First-principles data

With TASK on r²SCAN+rVV10 geometries, we obtain for 2H-WSe2 (P63/mmc) substitutionally doped with nitrogen to 3.2×10²⁰ cm⁻³ (1% of the selenium sites) (neutral dopants periodically arranged in the layered bulk, cell fixed to the undoped r2SCAN+rVV10 one, spin-orbit interaction omitted) (remark: not checked against measurements; its carriers are neither clearly free nor bound; the valence band edge is ill-defined) a shift of the lowest minority-spin VBM-derived level upon doping of -0.285 eV, a share of the valence-band-edge spectral weight in its lowest-energy split component (minority spin) of 32 %, a minority-spin VB edge shift (doped − undoped), second-lowest split level of 0.214 eV and a spectral weight of the second-lowest-energy component of the split valence band maximum in the minority-spin channel of 65 %.
With HSE06 ΔSCF on r²SCAN+rVV10 geometries, we obtain for a C atom (in C6H13O3V; bonded to H, O and 2 C) of the adsorbed product of the step O-VO(OiPr)2* + H → O-VO(OiPr)(OCMe2)* + H2 (earlier: VO(OiPr)3 binds at O-H and loses OiPr as iPrOH) on SiO2(101) (α-cristobalite, single SiOH: 4.9 nm⁻²) (surface coverage 0.61 nm⁻²) (remark: not checked against measurements; the product may have lower forms) a core-level C 1s binding-energy shift (relative to C bonded to H, O and 2 C in gaseous VO(OiPr)3) of -0.48 eV.
With CCSD(T) with measured sublimation enthalpies and rev-vdW-DF2's formation energy of the solid, we obtain for the reaction 6 AlH3(N(CH3)3)(g) + 1/2 [ScBr3]2(g) → Al3Sc(s) + 3 AlBr(g) + 6 N(CH3)3(g) + 9 H2(g) a reaction enthalpy at 298 K of 5.54 eV.
Calculations on diffusion of the pair of substitutional Cl and a vacancy on Si sites along the Σ5 (310)[001] symmetric tilt grain boundary in fluorite NiSi2 with r²SCAN (remark: not checked against measurements; a lower path may exist) yield a migration barrier Em, [001] direction of 1.74 eV, a migration barrier Em, [1-30] direction of 2.32 eV, a lowest activation energy for migration along the boundary minus that in the bulk of -0.05 eV and a migration barrier in the easiest direction minus the bulk's, plus the segregation energy of -0.83 eV.
Calculations on Os on Ge's site in rutile GeO2 (space group P42/mnm) (charge 0, spin 1, about D2h symmetry, nucleus: Ge with 6 O at 1.88 to 1.91 Å, 3.44 Å from the atom with the most spin, mean of 4 alike) with HSE (remark: the isotropic part lacks core polarization) yield a ⁷³Ge principal hyperfine coupling constant of smallest magnitude of 1.20 MHz, a ⁷³Ge hyperfine principal value A2 (ordered by magnitude) of 1.28 MHz and a ⁷³Ge A-tensor eigenvalue of largest magnitude of 1.35 MHz.
With r²SCAN, we obtain for vacancy-compensated HfO2:La (space group Pca21, 6.25 at.% La on a cation basis, 1.56% of O sites empty, dopants filling neighboring cation planes ⊥ c in turn) (cell and ions relaxed to zero stress, Hf30La2O63 cell, single-domain state, 1 along the long axis, 3 along P measured from the fluorite phase) (remark: not checked against measurements) an e33 piezoelectric coefficient of -1.41 C m⁻², an e31 piezoelectric coefficient of -1.92 C m⁻², an e32 piezoelectric coefficient of -1.56 C m⁻², an e15 piezoelectric coefficient of -0.32 C m⁻² and an e24 piezoelectric coefficient of 0.63 C m⁻².
Calculations on an O atom (bonded to 2 In and 1 Ga; 3.89 Å from the defect) at two interstitial H from a split H2 (charge 0; as one H on metal and a hydroxyl; the metals nearest to either H are In at 1.8 Å, Ga at 2.3 Å, In at 2.7 Å, In at 2.7 Å and In at 2.8 Å) in amorphous indium gallium oxide with an atomic In:Ga ratio of 1:1 with LAK on r²SCAN geometries (remark: such values missed their lab check; a learned potential made the glass) yield a NQCC C_Q for ¹⁷O of 4.14 MHz.
Calculations on the reaction O-AlMe2* + N2O → O-AlMe(OMe)* + N2 (oxidant's insertion; following O-H* + AlMe3 → O-AlMe2* + CH4; the grafted Al is bonded to one O and one OH of the surface) on hydroxylated α-Al2O3 substrate, (0001) face, bridging OH site density 15.3 nm⁻² (1.37 nm² surface cell) with transition-state theory on rev-vdW-DF2//r²SCAN+rVV10 (remark: not checked against measurements) yield a common logarithm of the barrier-crossing frequency per free site, in s⁻¹, from the gas at 1 Torr and 100 °C of -11.9, a common logarithm of the barrier-crossing frequency per free site, in s⁻¹, from the gas at 1 Torr and 200 °C of -8.9, a common logarithm of the barrier-crossing frequency per free site, in s⁻¹, from the gas at 1 Torr and 300 °C of -6.8, a common logarithm of the barrier-crossing frequency per free site, in s⁻¹, from the gas at 1 Torr and 400 °C of -5.4, a log10[k(100 °C)/s⁻¹], starting from the adsorbed state of -6.0 and a log10[k(200 °C)/s⁻¹], starting from the adsorbed state of -2.2.
With harmonic transition-state theory on optB88-vdW//rev-vdW-DF2, we obtain for the reaction Al(Me-amd)I2* → Al(Me-amd)I* + I* on Al/Cu-terminated η2-CuAl(001) (axes b < c < a) (Me-amd: N,N'-dimethylacetamidinate) (remark: the same calculation in rev-vdW-DF2 missed its lab check on barriers) a base-10 logarithm of the forward reaction rate constant in s⁻¹ at 200 °C of 11.0, a base-10 logarithm of the forward reaction rate constant in s⁻¹ at 300 °C of 11.2, a base-10 logarithm of the forward reaction rate constant in s⁻¹ at 400 °C of 11.4, a base-10 logarithm of the per-site reverse rate constant in s⁻¹ at 300 °C and unit coverages of 9.0 and a log10 of the reaction probability per incident gas molecule at 300 °C of 0.0.
Calculations on a free-standing (111) slab, 0.76 nm thick, of cobalt monosilicide (space group P213, no. 198) (non-symmetric slab of 12 atomic layers, top terminated by Co at 0.71 Å above the next Si plane, ordered H adsorbate layer at 3 atoms/nm² on that face) with r²SCAN (remark: not checked against measurements; magnetic here, unlike the bulk, perhaps spuriously) yield an energy of adsorption per hydrogen atom from 1/2 H2, negative when bound, neglecting zero-point vibrations of -0.42 eV.
With PBEsol on HSE06 geometries, we obtain for an O vacancy with added 2 F (charge 0; 0.1 Å into the amorphous SiO2 from the interface; nearest its centre are F at 1.1 Å, F at 1.4 Å and Si at 2.0 Å) in a stack of monoclinic HfO2(001) on amorphous SiO2 (remark: atoms' shifts narrowly missed their lab check; one small model of the interface; atoms move off their sites) a defect-induced Hf 4f BE shift in the initial-state approximation (one atom, 4.5 Å from the defect center) of 0.04 eV.
With r²SCAN, we obtain for an interstitial H atom adjacent to a Si-on-N antisite in β-silicon nitride (N site type: 3 × Si at mean 1.74 Å, spin polarization 1 μB at q = -1 and 0 μB at q = -2, metastable minimum used for q = -2) (remark: one charge is never the lowest (negative U); the pair isn't bound at some charges; such values missed their lab check) a structural relaxation energy of the q = -1 state from the atomic positions of the q = -2 state of 1.06 eV, a Huang-Rhys parameter for charge state -1, from the relaxed geometry of charge state -2 of 28, an effective vibrational energy ħΩ of the charge -1 state along the -1/-2 configuration coordinate of 32 meV, a structural relaxation energy of the q = -2 state from the atomic positions of the q = -1 state of 1.02 eV, a Huang-Rhys parameter for charge state -2, from the relaxed geometry of charge state -1 of 28 and an effective vibrational energy ħΩ of the charge -2 state along the -1/-2 configuration coordinate of 31 meV.
With r²SCAN on r²SCAN+rVV10 geometries, we obtain for reacted SOCl2 (split into OS (on Ta) and 2 × Cl (on Ta)) on structurally distorted (100)-oriented cubic TaN with a bare surface (surface coverage 0.65 nm⁻²) (remark: the thin slab distorts; the surface is metastable, as it has a lower form; other products may be lower) a surface work function in the presence of the adsorbate of 4.53 eV.
With RPBE at r²SCAN's lattice, we obtain for a Mg-for-Si substitution adjacent to a Ga-for-Si substitution in 4H-silicon carbide (4H polytype, charge -1, Cs symmetry, local vibrational mode: the highest of 3, mostly of atoms other than the defect's Mg, in a phonon gap) (remark: its lab check passed, but had no case like this; the ground state's spin is unsure) a vibrational frequency in the harmonic approximation of 688 cm-1.
Calculations on the dissociation of adsorbed CH3NC(CH3)O into adsorbed CH3C(O)NCH2 and H on Cu(111) with harmonic transition-state theory on r²SCAN+rVV10//rev-vdW-DF2 (remark: the same calculation in rev-vdW-DF2 missed its lab check on barriers) yield a base-10 logarithm of the forward reaction rate constant in s⁻¹ at 200 °C of -0.1, a base-10 logarithm of the forward reaction rate constant in s⁻¹ at 300 °C of 2.1, a base-10 logarithm of the forward reaction rate constant in s⁻¹ at 400 °C of 3.6 and a base-10 logarithm of the per-site reverse rate constant in s⁻¹ at 300 °C and unit coverages of 6.8.
With GGA-PBEsol, we obtain for the band of the rock of SiH2 bonded to N and O (one mode per cell) at the reacting site before the step O-H* + O-SiH2(NEt2)* → (O)2SiH2* + HNEt2 (earlier: SiH2(NEt2)2 binds at O-H and loses NEt2 as HNEt2) on a-InGaZnO4 terminated by OH at an areal density of 6.9 nm⁻² (cell area 1.2 nm²) (remark: such values missed their lab check in r2SCAN+rVV10; one small patch, and a learned potential made the glass) a vibrational frequency in the harmonic approximation of 671 cm-1.
With ωB97X-D3(BJ), we obtain for gaseous NbCl4(OiPr)⁻ (doublet, anion of: tetrachloro(isopropoxo)niobium) a Hirshfeld atomic charge of Nb of 0.62 e, a lowest Cl Hirshfeld atomic charge of -0.39 e, a most positive chlorine Hirshfeld atomic charge of -0.33 e, a Hirshfeld charge on the isopropoxide ligand of -0.21 e, a net Hirshfeld spin population at the Nb site of 0.81 and a lowest Hirshfeld atomic spin density among the Cl atoms of 0.04.
Calculations on an In atom (bonded to 6 O; 2.74 Å from the defect) at an O vacancy holding two H (charge +2; as one H on metal and a hydroxyl; the missing O was bonded to 3 In and 1 Ga; nearest metals In at 2.1 Å, In at 2.2 Å, Ga at 2.4 Å, In at 2.4 Å and Ga at 3.7 Å) in amorphous In-Ga-Zn oxide (In:Ga:Zn = 3:2:1) with LAK on r²SCAN geometries (remark: such values missed their lab check, which had only other elements; a learned potential made the glass) yield a nuclear quadrupole interaction constant C_Q(¹¹⁵In) of 169 MHz.
Calculations on a Mg-for-Zn substitution adjacent to an Ag-for-Zn substitution in B4 zinc oxide (charge 0, spin 1/2, about C1 symmetry, nucleus: Mg with 4 O at 1.92 to 1.96 Å, part of the defect, 3.37 Å from the atom with the most spin) with r²SCAN on HSE06 geometries yield an e²qQ/h for ²⁵Mg of -2.79 MHz and a spin density integrated over the atom's Voronoi cell of -0.001 electrons.
With ωB97M-V/SMD//B3LYP-D4 with no outer waters, we obtain for the aqueous species VF3(OH)(H2O)2⁻ (six-coordinate distorted octahedral, triplet) a HOMO energy level (E_HOMO) of -8.208 eV, a lowest unoccupied molecular orbital (LUMO) energy (state may be diffuse) of 0.710 eV, a ΔG_solv (implicit solvent) of -390.2 kJ/mol and a μ about the COM of 14.59 D.
Calculations on an O vacancy adjacent to a Ta-for-Zr substitution in baddeleyite (zirconium dioxide) (charge 0, spin 1/2, on the O site with 4 Zr at a mean 2.21 Å, about C1 symmetry, nucleus: Ta with 6 O at 2.03 to 2.22 Å, part of the defect and with the most spin) with DD-PBE0 on HSE06 geometries yield a spin density integrated over the atom's Voronoi cell of 0.594 electrons.
With r²SCAN, we obtain for a Ga atom (bonded to 4 O; 3.96 Å from the defect) at interstitial H (charge -1; as a hydroxyl; nearest metals Ga at 2.5 Å, In at 2.7 Å, In at 2.8 Å, In at 3.0 Å and Ga at 3.0 Å) in amorphous multicomponent oxide with In, Ga and Zn cations in a mole ratio of 2:3:1 (remark: not checked against measurements; a learned potential made the glass; it may ionize in a larger cell; metals trap two of the electrons, and in HSE06 such forms are almost never as stable as charge +1; without the cell's charged background, about 0.2 eV higher per unit of positive charge; with the core hole its sign may differ) a Ga 1s binding energy shift without final-state effects, relative to the Ga average in the defect-free film of -0.12 eV and an initial-state chemical shift of the Ga 1s XPS binding energy from the same atom's defect-free value of 0.08 eV.
Calculations on TS2 for the aqueous H2O2 oxidation of the In-As bond in the In(OH)2(H2O)-AsH2 cluster model of InAs (3 further explicit waters, etchant at 1 mol/L, multistep oxidation; at this point: In-As breaks) with ωB97M-V/SMD//B3LYP-D4 yield an In-As Wiberg bond order (bond to the leaving group) of 0.23, a q_IAO(central In) of 1.51 e and a q_IAO(leaving As) of 0.64 e.
Calculations on the etch step CF3I(g) → CF3 (near the surface, with no covalent bond to it) + I (on 2 Ni) (CF3I breaking its C-I bond) on NiO(100) at zero adsorbate coverage (1.38 nm² surface cell) with RPBE//r²SCAN+rVV10 (remark: not checked against measurements; no Hubbard U; other bonds change too) yield an energy of reaction ΔEr for the same dissociation to the most energetically favorable product found (referenced to separated reactants, bonding not necessarily as written) of -0.78 eV.